Ti2NbC2 (space group C2/c)
functional: GGA-PBEsol
shear modulus μ: 129 GPa
elastic modulus (E): 317 GPa

BiSc3O6 (space group R-3)
functional: r²SCAN
shear modulus μ: 61 GPa
elastic modulus (E): 162 GPa

In7Te10 (space group R32)
functional: r²SCAN
shear modulus μ: 10 GPa
elastic modulus (E): 25 GPa

Fe4Al3 (space group I4/mmm)
functional: r²SCAN
shear modulus μ: 64 GPa
elastic modulus (E): 167 GPa

MgZrNi4 (space group F-43m)
functional: r²SCAN
shear modulus μ: 78 GPa
elastic modulus (E): 201 GPa

Cu2ZnSiTeSe3 (space group P1)
functional: r²SCAN
shear modulus μ: 31 GPa
elastic modulus (E): 79 GPa

Na2Ag2Zn15 (space group R-3m)
functional: r²SCAN
shear modulus μ: 37 GPa
elastic modulus (E): 94 GPa

ZnAlBS4 (space group I-4)
functional: r2SCAN+rVV10
shear modulus μ: 36 GPa
elastic modulus (E): 93 GPa

Dy4Sb3Se (space group Cmmm)
functional: r²SCAN
shear modulus μ: 44 GPa
elastic modulus (E): 110 GPa

TiCoP (space group Pnma)
functional: r²SCAN
shear modulus μ: 142 GPa
elastic modulus (E): 352 GPa

Sc5C (space group C2/m)
functional: r²SCAN
shear modulus μ: 39 GPa
elastic modulus (E): 99 GPa

Zn15PtO16 (space group Cm)
functional: r²SCAN
shear modulus μ: 36 GPa
elastic modulus (E): 99 GPa